Computed values

r2SCAN run on Si (silicon), substitutional Sb atom complexed with a Cl interstitial, spin magnetic moments of 0 and 1 μB in charge states +2 and +1, respectively (remark: one charge is never the lowest (negative U); the pair isn't bound at some charges; from an extrapolated curve; such values missed their lab check) finished: Franck–Condon shift dFC in charge state +1, from the geometry of charge state +2 = 0.08 eV, Huang-Rhys parameter for charge state +1, from the relaxed geometry of charge state +2 = 5.6
r2SCAN run on monoclinic HfO2 in P21/c, interstitial H next to interstitial H, net spin 0 μB at charge 0 and 1 μB at charge -1 (remark: one charge is never the lowest (negative U); one charge would lose its carrier to a band; such values missed their lab check) finished: Franck–Condon shift dFC in charge state 0, from the geometry of charge state -1 = 1.43 eV
HISS run on β-silicon nitride in P63/m, No. 176, Os-on-Si substitution, N↑ − N↓ equivalent to 1 μB at q = -1 and 0 μB at q = -2, higher-lying local minimum at q = -2 (remark: one charge is never the lowest (negative U); a lower electronic state was found; such values missed their lab check) finished: Franck–Condon shift dFC in charge state -1, from the geometry of charge state -2 = 0.81 eV, Huang-Rhys parameter for charge state -1, from the relaxed geometry of charge state -2 = 21, effective phonon energy ħΩ in charge state -1, along the -1/-2 configuration coordinate = 32 meV, Franck–Condon shift dFC in charge state -2, from the geometry of charge state -1 = 0.77 eV, Huang-Rhys parameter for charge state -2, from the relaxed geometry of charge state -1 = 20, effective phonon energy ħΩ in charge state -2, along the -1/-2 configuration coordinate = 31 meV
HISS run on alpha-quartz silica, Y-on-Si substitution, spin magnetic moments of 2 and 1 μB in charge states +1 and 0, respectively (remark: it has rearranged away from the named sites; the same atoms are lower as another defect; such values missed their lab check) finished: Franck–Condon shift dFC in charge state +1, from the geometry of charge state 0 = 1.70 eV, Huang-Rhys parameter for charge state +1, from the relaxed geometry of charge state 0 = 70, effective phonon energy ħΩ in charge state +1, along the +1/0 configuration coordinate = 20 meV, Franck–Condon shift dFC in charge state 0, from the geometry of charge state +1 = 1.95 eV, Huang-Rhys parameter for charge state 0, from the relaxed geometry of charge state +1 = 68, effective phonon energy ħΩ in charge state 0, along the +1/0 configuration coordinate = 25 meV
DD-r²SCAN run on alpha-alumina, Rh interstitial, spin magnetic moments of 1 and 2 μB in charge states +2 and +1, respectively (remark: such values missed their lab check) finished: Franck–Condon shift dFC in charge state +2, from the geometry of charge state +1 = 1.65 eV, Huang-Rhys parameter for charge state +2, from the relaxed geometry of charge state +1 = 21, effective phonon energy ħΩ in charge state +2, along the +2/+1 configuration coordinate = 72 meV, Franck–Condon shift dFC in charge state +1, from the geometry of charge state +2 = 1.78 eV, Huang-Rhys parameter for charge state +1, from the relaxed geometry of charge state +2 = 23, effective phonon energy ħΩ in charge state +1, along the +2/+1 configuration coordinate = 70 meV
r2SCAN run on 4H-silicon carbide in P63mc, No. 186, W interstitial, spin magnetic moments of 0 and 1 μB in charge states +4 and +3, respectively (remark: an unsure charge correction; one charge would lose its carrier to a band; such values missed their lab check) finished: Franck–Condon shift dFC in charge state +4, from the geometry of charge state +3 = 0.44 eV, Huang-Rhys parameter for charge state +4, from the relaxed geometry of charge state +3 = 15, effective phonon energy ħΩ in charge state +4, along the +4/+3 configuration coordinate = 25 meV, Franck–Condon shift dFC in charge state +3, from the geometry of charge state +4 = 0.54 eV, Huang-Rhys parameter for charge state +3, from the relaxed geometry of charge state +4 = 18, effective phonon energy ħΩ in charge state +3, along the +4/+3 configuration coordinate = 26 meV